Calculated properties

Crystal	Symmetry	System	Functional	Remark	Result
unsupported (100) nanosheet comprising 6 cationic layers of antipolar Pbca-Hf₀.₅Zr₀.₅O₂	-	indexed on a 10.0 × 5.2 × 5.1 Å cell, Hf and Zr in alternate planes, with 2 HCl taken up on each face per 27 Å² cell	r²SCAN on r²SCAN+rVV10 geometries	not checked against measurements; the bare film is only metastable	total-energy change on adsorption per HCl added to the pristine slab (negative if stabilizing) -1.825 eV
(001)-oriented monoclinic HfO₂ on amorphous SiO₂	-	O atom (bonded to 4 Hf at 2.16 to 2.30 Å; 3.1 Å from the defect's centre; 5.2 Å into the monoclinic HfO2 from the interface) at interstitial H (charge +1; 5.6 Å into the monoclinic HfO2 from the interface) in a stack	r²SCAN ΔSCF on HSE06 geometries	atoms' shifts narrowly missed their lab check; one small model of the interface	O 1s binding energy shift with respect to the average peak position within the monoclinic HfO₂ without the defect 0.63 eV
PtAl₂	Fm-3m	Ga impurity, rich limits set by the pure elements or spontaneous vacancies, ignoring other compounds	optB86b-vdW on r²SCAN geometries	the same calculation in r2SCAN missed its lab check	Q (V_Al mechanism, equilibrium, Pt-rich, from the most stable site) 1.88 eV; equilibrium E_a for Al-vacancy-assisted diffusion from the ground-state site, Al-rich 4.16 eV
the reaction Ta(NH2)Cp2* → TaCp2* + NH2* on N-terminated ε-TaN(10-11)	-	-	rev-vdW-DF2	-	transition-state Ta–N bond length for the bond being broken 2.83 Å; transition-state imaginary-mode wavenumber with immobile slab atoms, sign dropped 137 cm^-1; net Bader charge of the adsorbate at the transition state -0.91 e; zero-point vibrational energy correction to the forward reaction barrier -0.02 eV
Ga3AlP4	P-43m	Ge on P's site, an ordered alloy	HSE	-	d_NN(Ge–Ga) at q = +1 2.43 Å; displacement of Ge from the lattice site in charge state +1 0.08 Å; d_NN(Ge–Ga) at q = 0 2.40 Å; displacement of Ge from the lattice site in charge state 0 0.10 Å
diffusion of the pair of substitutional S and a vacancy on Si sites along the (101) twin boundary in C54 TiSi2	-	with a the shortest axis and c the longest	RPBE	not checked against measurements	energy change on moving the defect from bulk TiSi₂ to the boundary (negative if energetically favourable) -1.17 eV
vacancy on a Mo site near the interface of amorphous SiO₂ on monolayer MoS₂	-	3.1 Å into the monolayer MoS2 from interface 1, at a site bonded to 6 S	TASK	one site in one model; includes a wider rearrangement of the stack; the carrier is trapped on other atoms nearby; not converged with the cell's size; a broken-symmetry spin state; the same calculation in HSE06 missed its lab check	effective electron correlation energy, U_eff, of the defect in charge state -2 0.97 eV
a-InGaO (In:Ga = 1:1)	-	O atom (neighbours Ga at 1.92 Å (which has 4 O), In at 2.15 Å (5 O), In at 2.25 Å (6 O), In at 2.34 Å (6 O); 3.96 Å from the defect) at an O vacancy (charge +2; the missing O was bonded to 1 In and 2 Ga; nearest metals Ga at 2.1 Å, In at 2.3 Å, Ga at 2.4 Å, Ga at 3.0 Å and In at 3.5 Å)	r²SCAN	such values missed their lab check; a learned potential made the glass	¹⁷O quadrupolar coupling constant C_Q 3.84 MHz; asymmetry parameter of the nuclear quadrupole interaction 0.35
gaseous BO(OH)	-	name: hydroxooxoboron	binary-encounter-Bethe (BEB) theory on Hartree-Fock orbitals with an ωB97M-V threshold	this method missed its lab check	maximum total EI cross section 4.47 Å²
dissociation of adsorbed MoOCl₄ into adsorbed MoCl₄ and O on CO-precovered Mo(110) (5.3 CO per nm²)	-	1.12 nm² cell	harmonic transition-state theory on RPBE//rev-vdW-DF2	the saddle has no imaginary mode on a rigid slab; the layer rearranges into a higher form than its reference, and a lower one may exist; any barrier to entering the layer is left out; may be too fast, as any rise to the separated fragments isn't counted; further bonds break past the saddle	log10(reaction probability per collision from the gas) at 300 °C, site blocking by the layer ignored 0.0
sinoite (Si₂N₂O)	-	complex of F replacing O and an O-on-N antisite defect, charge +1, spin 1/2, about C1 symmetry, nucleus: F with 1 Si at 1.66 Å, part of the defect, 2.15 Å from the atom with the most spin	PBEsol on HSE06 geometries	this charge is never the stable one; in a test radical the isotropic part was over 25% off the all-electron value	isotropic ¹⁹F hyperfine coupling constant 927 MHz; ¹⁹F axial hyperfine parameter (A∥ − a_iso)/2 139 MHz
tetragonal rutile SnO₂	-	Cr replacing Sn, net spin 2 μB at charge +2 and 1 μB at charge +1	DD-r²SCAN	the spin is unsure; such values missed their lab check	full width at half maximum of the emission band at 0 K for electron capture at charge +2 0.51 eV
hydroxylated hexagonal La₂O₃(0001) with a surface OH concentration of 10.0 × 10¹⁴ cm⁻²	-	C atom (in C6H17N2OZr; bonded to 3 H and N; one of 2 alike) of the adsorbed product of the step O-Zr(NEtMe)3* + H2O → O-Zr(NEtMe)2(OH)* + HNEtMe (earlier: Zr(NEtMe)4 binds at O-H and loses NEtMe as HNEtMe), coverage 0.83 per nm²	r²SCAN ΔSCF on r²SCAN+rVV10 geometries	not checked against measurements; one of several forms of this termination; the surface is metastable, as it has a lower form; the product may have lower forms	initial-state part of the C 1s shift (relative to C bonded to 3 H and N in gaseous Zr(NEtMe)4, a mean over 4 such atoms) -0.92 eV
Si₂CN₄	Aea2	Pd interstitial	r²SCAN	-	Bader charge of the Pd atom in charge state +2 0.80 e; Bader charge of the Pd atom in charge state +1 0.57 e; Bader charge of the Pd atom in charge state 0 0.21 e; Bader charge of the Pd atom in charge state -1 0.32 e; Bader charge of the Pd atom in charge state -2 0.32 e
In(CH₃)(OH)₂ + H₂O → In(OH)₃ + CH₄ (gas-phase protonolysis)	-	-	PBE0-D3(BJ)//ωB97X-D3(BJ)	-	ΔH_rxn at 298 K -26.4 kJ/mol
amorphous 4:1:1 indium-gallium-zinc oxide	-	O atom (bonded to 2 In and 1 Ga; 2.63 Å from the defect) at an O vacancy holding two H (charge 0; as two H on metals; the missing O was bonded to 3 In and 1 Zn; nearest metals In at 2.2 Å, Zn at 2.2 Å, In at 2.3 Å, In at 2.5 Å and Ga at 3.2 Å)	LAK on r²SCAN geometries	such values missed their lab check; a learned potential made the glass	¹⁷O quadrupolar coupling constant C_Q 2.77 MHz
bare, unpassivated (101) surface of the anatase polymorph of TiO₂	-	surface Ti atom (bonded to 5 O, and to F of the adsorbate; 0.8 Å below the adsorbate-free surface's top heavy atom) beside intact adsorbed CHF3, coverage 0.86 per nm²	PBEsol ΔSCF on r²SCAN+rVV10 geometries	its lab check passed, but had no case like this; its calibration, in a metal, may not carry over; less sure for a transition metal in a compound	Ti 2p3/2 binding energy (referenced to the vacuum level of the adsorbate-free surface, calibrated to one measured line) 462.96 eV
beta-Si₃N₄	-	complex of a missing N atom and a H interstitial, on the N site with 3 Si neighbours at a mean 1.74 Å, net spin 0 μB at charge 0 and 1 μB at charge -1, in a metastable form at charge 0	HISS	one charge is never the lowest (negative U); such values missed their lab check	reorganization energy in charge state 0, from the optimized geometry of charge state -1 1.61 eV; reorganization energy in charge state -1, from the optimized geometry of charge state 0 1.46 eV
the sublimation Ga2(C5H4N)2(Me)4(s) → Ga2(C5H4N)2(Me)4(g) (C5H4N has SMILES [c-]1ccccn1)	-	molecular crystal, space group C2/c, 4 formula units per primitive cell, an ordered model of a disordered crystal	r²SCAN+rVV10//rev-vdW-DF2	the same calculation in rev-vdW-DF2 missed its lab check on differences between like compounds	vibrationless sublimation energy Δ_subE at 0 K 122.7 kJ/mol; molar enthalpy of sublimation at T = 298 K 118.4 kJ/mol
InAl3P4	P-43m	Au on Al's site, an ordered alloy	HSE	-	d_NN(Au–P) at q = -2 2.45 Å; displacement of Au from the lattice site in charge state -2 0.01 Å
Cu2O	Pn-3m	Zn on Cu's site next to Zn on Cu's site, in its lowest form at each charge	HSE	not checked against measurements	relaxation volume in charge state 0 6.0 Å3; minimum dE_f/dε over defect orientations for biaxial tensile strain in the (001) plane, charge state 0 -40 meV/%; biaxial strain coefficient of the defect formation energy ((001) plane, tensile positive), highest value over all orientations, charge state 0 1 meV/%; dE_f/dε for uniaxial stress ∥ [110] (ε > 0 in tension, q = 0, min. over orientations) -30 meV/%; dE_f/dε for uniaxial stress ∥ [110] (ε > 0 in tension, q = 0, max. over orientations) 3 meV/%
interstitial O near the interface of SiO2 on the polar faces of 4H-SiC	-	4.6 Å into the 4H-SiC from interface 1, the Si face, (0001), of 4H-SiC against SiO2, bonded to 1 C + 1 Si at charge 0, bonded to 3 Si at charge -2	HISS	one site in one model; one charge is only metastable; a charge may be bound only by the small cell; the same calculation in HSE06 missed its lab check	defect level (0/-1) above E_V of 4H-SiC 3.97 eV
O vacancy close to the o-HfO₂(100)/a-Al₂O₃ heterointerface	-	3.9 Å into the amorphous Al2O3 from interface 2, at a site bonded to 3 Al	TASK	one site in one model; a metastable level in HSE06; the same calculation in HSE06 missed its lab check	ε(+1/0) above the valence band of orthorhombic-phase HfO₂ 3.03 eV
GaN	-	complex of Li replacing Ga and Sn replacing Ga, charge -1, Cs symmetry, local vibrational mode: the 8th highest of 9, in a phonon gap	r²SCAN	its lab check passed, but had no case like this	Δω_harm (⁷Li → ⁶Li at the defect) 7.6 cm^-1